Computed values

Task: estimate the r2SCAN, at 300 K with vibrations result for F2La2LiLuO8Si2 (space group P21, No. 4).
Answer: volume at 300 K with vibrations by r2SCAN 12.94 Å³ per atom

Q: What does r2SCAN+D4, at 300 K with vibrations give for Ga2S2Si (space group P-3m1, No. 164)?
A: The volume at 300 K with vibrations by r2SCAN is 21.65 Å³ per atom.

Q: What does r2SCAN, at 300 K with vibrations give for La2OTe2 (space group Ibam, No. 72)?
A: The volume at 300 K with vibrations by r2SCAN is 28.90 Å³ per atom.

Task: estimate the r2SCAN, at 300 K with vibrations result for Au2Mo3N2 (space group P63/mmc, No. 194).
Answer: volume at 300 K with vibrations by r2SCAN 13.08 Å³ per atom